crystal, functional, result
film of tetragonal TeO2(101) on zircon-type ZrSiO4(110), r2SCAN+rVV10 with HSE06 band edges, valence offset (film less substrate) 1.44 eV; conduction offset (film less substrate) -0.923 eV
Fm-3m ScS(100) on I41/amd WB(001), r2SCAN+rVV10, work of separation 1.93 J/m²; shortest distance across 2.31 Å; contact potential -1.90 eV